Computed values

Calculations on InGaZnO$_{4}$ (amorphous, initially bare) after 2-for-1 substitution of F for O at 1.7 O sites per square nanometer (1.16 nm² cell) with r2SCAN+rVV10 (remark: from a provisional projection; one patch of a glass that a learned potential made) yield a pre-modification mean ICOHP of the back bonds to O that survive, at surface In that becomes bonded to 1 added F of -4.47 eV and a final-state average ICOHP of the unbroken back bonds to O of surface In atoms having 1 added F neighbours of -4.54 eV.
With r2SCAN+rVV10, we obtain for m-HfO$_{2}$($\bar{1}$11), clean before modification, with 0.8 O nm⁻² converted to 2 Cl each (1.31 nm² cell) (remark: from a provisional projection) a pre-modification mean ICOHP of the back bonds to O that survive, at surface Hf that becomes bonded to 1 added Cl of -4.36 eV and a final-state average ICOHP of the unbroken back bonds to O of surface Hf atoms having 1 added Cl neighbours of -4.42 eV.
Calculations on OH-terminated α-cristobalite SiO$_{2}$(101) (4.9 single Si-OH per nm²) after uptake of 2.5 HCl per nm² (1.63 nm² cell) with r2SCAN+rVV10 (remark: from a provisional projection) yield a pre-modification mean ICOHP of the back bonds to O that survive, at surface Si that becomes bonded to 1 added Cl of -9.00 eV and a final-state average ICOHP of the unbroken back bonds to O of surface Si atoms having 1 added Cl neighbours of -8.93 eV.